Computed values

r2SCAN+DMFT at 600 K with no U on the anions, paramagnetic, from the conductivity under 0.5 eV predicts that Ti3N2 in R-3c, rhombohedral has a DMFT plasma energy from the partial conductivity sum rule with a cutoff of 0.5 eV of 3.76 eV. r2SCAN+DMFT at 600 K with a fixed double counting, paramagnetic, from the conductivity under 0.5 eV gives Al4CoFe3 in P4/mmm, tetragonal a DMFT plasma energy from the partial conductivity sum rule with a cutoff of 0.5 eV of 3.97 eV. r2SCAN+DMFT at 600 K with no U on the anions, paramagnetic, from the conductivity under 0.5 eV predicts that Ni2N in P4/mmm has a DMFT plasma energy from the partial conductivity sum rule with a cutoff of 0.5 eV of 4.63 eV. r2SCAN+DMFT at 600 K with a fixed double counting, paramagnetic, from the conductivity under 0.5 eV gives ScCo2 in Fd-3m a DMFT plasma energy from the partial conductivity sum rule with a cutoff of 0.5 eV of 4.36 eV. r2SCAN+DMFT at 600 K with a fixed double counting, paramagnetic, from the conductivity under 0.5 eV predicts that AlFe3Mn4 in Immm, orthorhombic has a DMFT plasma energy from the partial conductivity sum rule with a cutoff of 0.5 eV of 4.44 eV. r2SCAN+DMFT at 600 K with no U on the anions, paramagnetic, from the conductivity under 0.5 eV predicts that VTi2O4 in Fdd2, orthorhombic (remark: as a metal, which may be false) has a DMFT plasma energy from the partial conductivity sum rule with a cutoff of 0.5 eV of 2.79 eV. r2SCAN+DMFT at 600 K with no U on the anions, paramagnetic, from the conductivity under 0.5 eV gives IrRuO4 in Cmmm, orthorhombic a DMFT plasma energy from the partial conductivity sum rule with a cutoff of 0.5 eV of 3.83 eV. r2SCAN+DMFT at 600 K with no U on the anions, paramagnetic, from the conductivity under 0.5 eV predicts that NbZrN2 in P4/mmm, tetragonal (double counting: following, kelvin: 600, wavelength: 450) has a DMFT plasma energy from the partial conductivity sum rule with a cutoff of 0.5 eV of 8.61 eV. r2SCAN+DMFT at 600 K with a fixed double counting and no 4f levels on trivalent Ce, paramagnetic, from the conductivity under 0.5 eV gives Al8Fe2Ce in Pbam, orthorhombic a DMFT plasma energy from the partial conductivity sum rule with a cutoff of 0.5 eV of 3.25 eV. r2SCAN+DMFT at 600 K with no U on the anions, paramagnetic, from the conductivity under 0.5 eV predicts that PtCa2O4 in I4/mmm, tetragonal has a DMFT plasma energy from the partial conductivity sum rule with a cutoff of 0.5 eV of 1.29 eV. r2SCAN+DMFT at 600 K with a fixed double counting, paramagnetic, from the conductivity under 0.5 eV gives Al2NiMn in P4/mmm, tetragonal a DMFT plasma energy from the partial conductivity sum rule with a cutoff of 0.5 eV of 3.91 eV. r2SCAN+DMFT at 600 K with no U on the anions and a fixed double counting, paramagnetic, from the conductivity under 0.5 eV predicts that CuVO(SeO3)2 in P21/c (double counting: fixed, bands: r2scan, kelvin: 600, wavelength: 633) (remark: as a metal, which may be false) has a DMFT plasma energy from the partial conductivity sum rule with a cutoff of 0.5 eV of 0.96 eV.